DFT results

a test of r2SCAN's magnetic order (no splitting calculated) predicts that CrSbS<sub>3</sub> (chromium antimony trisulfide) (Pnma) has an average altermagnetic spin splitting (HSE06) of 0.000 eV.
a test of r2SCAN+U's magnetic order (no splitting calculated) gives AlV2O4 (P4122) (remark: not an altermagnet) an average altermagnetic spin splitting (HSE06) of 0.000 eV.
a test of r2SCAN+U's magnetic order (no splitting calculated) predicts that LiV<sub>2</sub>O<sub>4</sub> (Imma) has an average altermagnetic spin splitting (HSE06) of 0.000 eV.
a study of an altermagnet's splitting in HSE06 (with r2SCAN's k-mesh correction) gives AlOsO<sub>4</sub> (I4<sub>1</sub>md) (remark: from a coarse k-mesh) an average altermagnetic spin splitting (HSE06) of 0.217 eV.
a test of r2SCAN+U's magnetic order (no splitting calculated) gives Mg<sub>2</sub>V<sub>3</sub>O<sub>8</sub> (P6<sub>3</sub>mc) (remark: not an altermagnet, but too close in energy to one to be ranked) an average altermagnetic spin splitting (HSE06) of 0.000 eV.
a test of r2SCAN+U's magnetic order (no splitting calculated) predicts that CrGe<sub>2</sub>O<sub>6</sub> (Fdd2) has an average altermagnetic spin splitting (HSE06) of 0.000 eV.